Computed values

rhombohedral calcium nitride chloride (R-3m, no. 166) | r²SCAN+rVV10 | bulk modulus: 68 GPa
Ga3SiCN3 (Pm) | r²SCAN+rVV10 | bulk modulus: 208 GPa
eta-carbide W₄Co₂C | r2SCAN | bulk modulus: 325 GPa
monoclinic Cu₂P₇ (C2/m, no. 12) | r2SCAN | bulk modulus: 78 GPa